Calculated properties

At the scalar-relativistic r2SCAN level, an isolated pair of neutral Ne and Ta atoms (lowest electronic state found, positive if the Ta end is positive) shows a dipole moment with the atoms 0.25 Å apart of -1.68 D, a dipole moment with the atoms 0.3 Å apart of 0.79 D, a dipole moment with the atoms 0.35 Å apart of -1.07 D, a dipole moment with the atoms 0.4 Å apart of -1.65 D, a dipole moment with the atoms 0.45 Å apart of -2.19 D and a dipole moment with the atoms 0.5 Å apart of -3.03 D.
According to scalar-relativistic r2SCAN, an isolated neutral Pd–Ag atom pair (lowest state found, positive when the dipole vector (− to +) points toward Ag) has a dipole moment with the atoms 0.8 Å apart of -0.61 D, a dipole moment with the atoms 0.9 Å apart of -0.89 D, a dipole moment with the atoms 1 Å apart of -0.14 D, a dipole moment with the atoms 1.1 Å apart of -0.25 D, a dipole moment with the atoms 1.2 Å apart of -1.47 D and a dipole moment with the atoms 1.3 Å apart of -0.65 D.
According to ωB97M-V without VV10//ωB97X-D3(BJ), gaseous WO3 (name: tungsten trioxide) has a permanent dipole moment of 5.59 D.
According to ωB97M-V without VV10//ωB97X-D3(BJ), gaseous ReOCl (name: chlorooxorhenium) has a permanent dipole moment of 1.45 D.